Computed values

r²SCAN gives tetragonal TiAlPt₁₀P₂ (I4/mmm) a V/N of 15.1 A^3/atom. HSE06 gives rhombohedral InAl₂B₂As₅(11-20) surface (R3m) (slab thickness = 7.6 Å) a calculated band gap of 1.42 eV. HSEsol gives Bi on the Te site (BiTe) (site 1 of 4) in monoclinic Pd₃SeSTe₄ (Cm) (1 of 12 replaced) an electronic DOS in a window of about ±0.4 eV centered on the Fermi energy of 0.340 states/eV per atom. r²SCAN gives Pt substituting for Rh (next to 3 Ge and 8 Zn) in Rh2Zn4GeSi (P-6m2) (1 in 8) an electronic DOS in a window of about ±0.4 eV centered on the Fermi energy of 0.168 states/eV per atom. r²SCAN gives Na on the Ba site (NaBa) in tetragonal Ba₂GeO₄ (I4/mmm) (1 of 10 replaced) a net spin magnetic moment per cell of 1 μ_B and a largest local magnetic moment (spin contribution) of 0.064 μ_B. r2SCAN+rVV10 predicts that tetragonal NiAgCu₂(100) surface (I4/mmm) (slab thickness = 5.6 Å) (remark: doubtful) has an electronic DOS in a window of about ±0.2 eV centered on the Fermi energy of 0.510 states/eV per atom. mBEEF predicts that the (001) surface of MgY2F8 (C2/m) (12.9 Å film) has a calculated minimum direct band gap of 7.174 eV. r²SCAN gives the neutral Sr vacancy (VSr) in cubic NaSrAs (F-43m) (supercell of 24 atoms) an average outward relaxation of the first-neighbor shell around the defect of 0.111 Å and a largest displacement magnitude among host-lattice atoms of 0.220 Å. In the lab, undoped SrBi2O6 (P-31m) shows an optical gap of 2.0 eV (diffuse reflectance). PBEsol+SOC predicts that Hf substituting for Bi in SrBi2O6 (P-31m) (1 in 6) has a calculated maximum bandgap in the neighbourhood of the Fermi energy of 1.389 eV and a calculated HOMO-LUMO energy gap ΔEHL of 0.000 eV. GGA-PBEsol predicts that rhombohedral SnGe₄S₄Te (R3m) has a lattice parameter a of 3.895 Å, a c of 49.10 Å, a crystallographic density Dx of 5.137 g/cm3, an avg. NN distance rNN of 2.656 Å and a separation of the closest pair of atoms of 2.588 Å. PET-OMat-S (machine-learned potential) predicts that Zr on the Mn site (ZrMn) in D019 Mn₃Ga (1 of 18 replaced) (remark: not the ground state) has an energy of substitution of 0.08 eV. r²SCAN gives tetragonal Ba₈Ca(100) surface (I4/mmm) (slab thickness = 12.8 Å) an electronic DOS in a window of about ±0.2 eV centered on the Fermi energy of 1.733 states/eV per atom. HSE06 predicts that a (11-20) film of ScInAl (about 14 Å thick) has a calculated band gap of 0.00 eV. HSE06 predicts that Pb on the Ti site (PbTi) (site 4 of 4) in monoclinic HfTi₄NbN₆ (Pm) (1 of 8 replaced) has an energy of substitution of 8.51 eV. PET-MAD-S 1.6 (machine-learned potential) gives neutral antisite Pd on the Zn sublattice (PdZn) (site 2 of 3) in tetragonal La₂Pd₃Zn₄Al (P-4m2) (30-atom supercell, referenced to the pure elements) a ΔEf of -0.06 eV. r2SCAN+rVV10 predicts that the neutral S vacancy (VS) (next to 5 Pb and 1 Sn) in monoclinic Pb₃SnS₄ (P2₁/m) (32-atom supercell, referenced to the pure elements) (remark: doubtful: it includes the strain energy of another functional's geometry) has a ΔEf of 2.53 eV. SOGGA gives monoclinic CaCuAuSiSe₄ (C2) a max. Γ phonon freq. (computed cell) of 406.8 cm-1. GGA-PBEsol gives tetragonal Sc₅SiSe₄ (I4/m) a C33 of 219.5 GPa, a C44 of 35.59 GPa, a Voigt-Reuss-Hill Poisson ratio ν_VRH of 0.254, a longitudinal acoustic velocity (polycrystalline average) of 5.703 km/s, a speed of sound (shear waves, polycrystal) of 3.274 km/s and a Debye temperature from elastic constants of 400.9 K. CAM-B3LYP gives a neutral Rh-on-Mn antisite in TiMnRhSn (F-43m) (32-atom cell) a calculated maximum bandgap in the neighbourhood of the Fermi energy of 2.409 eV and a calculated HOMO-LUMO energy gap ΔEHL of 2.409 eV. r2SCAN+rVV10 predicts that Ag on the Au site (AgAu) in tetragonal BaMg₂Au₂ (I4/mmm) (1 of 10 replaced) has an energy of substitution of 1.08 eV. optB88-vdW predicts that Li on the Mo site (LiMo) (site 1 of 2) in δ-MoN (P6₃mc) (1 of 16 replaced) has an electronic DOS in a window of about ±0.4 eV centered on the Fermi energy of 0.418 states/eV per atom. r²SCAN gives neutral B at an interstitial site (Bᵢ) in trigonal Ta₅NbC₆ (P-3m1) (48-atom supercell, referenced to the pure elements) a ΔEf of 3.60 eV. HSE06 predicts that hexagonal Zr₅AlSn₃ (P6₃/mcm) has an electronic DOS in a window of about ±0.4 eV centered on the Fermi energy of 0.512 states/eV per atom. r²SCAN gives triclinic Be₂Cd₅GaSe₈ (P1) (short dopant–dopant distance) a shortest Ga–Ga distance of 4.320 Å. GGA-PBEsol predicts that tetragonal Mn₅Fe₂Ni₃(110) surface (P4/mmm) (slab thickness = 6.0 Å) (remark: doubtful) has an electronic DOS in a window of about ±0.2 eV centered on the Fermi energy of 0.909 states/eV per atom, a degree of spin polarisation around EF of 19.34 % and a largest local magnetic moment (spin contribution) of 3.615 μ_B. r²SCAN gives tetragonal Ni₄Si(110) surface (I4/m) (slab thickness = 3.8 Å) an avg. NN distance rNN of 2.305 Å, a distance between the top and bottom atomic planes of the slab of 2.647 Å and a separation of the closest pair of atoms of 2.297 Å. GGA-PBEsol predicts that Pb on the Na site (PbNa) (site 1 of 2) in orthorhombic Na₄TlI₅ (Immm) (1 of 12 replaced) has a net spin magnetic moment per cell of 1 μ_B and a largest local magnetic moment (spin contribution) of 0.321 μ_B. HSE06 predicts that the (110) surface of MgTiZn2 (Fm-3m) (8.9 Å film) (remark: doubtful: it includes the strain energy of another functional's geometry) has an E_surf of 1.26 J m-2. r²SCAN predicts that monoclinic Ba₂SiTe₄ (P2₁/m) has a V/N of 38.2 A^3/atom. r²SCAN predicts that neutral Cu at an interstitial site (Cuᵢ) in tetragonal YGaAl₆N₈ (P-42m) (supercell of 32 atoms) (remark: doubtful) has a net spin magnetic moment per cell of 0.259 μ_B and a largest local magnetic moment (spin contribution) of 0.009 μ_B. HSE03 predicts that tetragonal In₅PAs₂Sb₂(100) surface (I-4m2) (slab thickness = 6.6 Å) has a calculated minimum direct band gap of 0.970 eV. r2SCAN+SOC gives As on the S site (AsS) (next to 3 Mo) in monoclinic TiMo₃S₂Se₆ (Cm) (1 of 4 replaced) an electronic DOS in a window of about ±0.4 eV centered on the Fermi energy of 0.409 states/eV per atom.